## HfS2 [R-3m], Hf vacancy defect
DFT-HSE06 results
transition level above valence band (+2/0): 0.52 eV
transition level below conduction band (+2/0): 1.26 eV
transition level above valence band (0/-2): 1.13 eV
transition level below conduction band (0/-2): 0.65 eV
transition level above valence band (-2/-4): 1.53 eV
transition level below conduction band (-2/-4): 0.25 eV

## Sr4Zr3TiO12 [P-1], Al on the Zr site, 1b site (0, 0, 0.5)
r2SCAN with HSE06 band edges results
remark: further charges may be stable
emission width at 300 K (electron capture at charge 0): 0.69 eV

## CsCeF5 (10-1) surface [P21/c], top layer F (out of 3 F), then F, a half-occupied layer of F, 2 F, F, CsCeF3, Cs2Ce2F2, CsCeF3, F, 2 F and 3 F
DFT-r2SCAN results
tensile surface stress averaged over directions: 0.3 N/m

## AuScSnSeS2 (010) surface [Cmcm], top layer Sn, then Au, from the bulk band edges
DFT-HSE06 results
ionization potential: 4.7 eV